Computed values

monoclinic K2TiBr4I2 in C2/m, P = 6 GPa by GGA-PBEsol (remark: doubtful) -> electron effective mass m* 0.85 m_e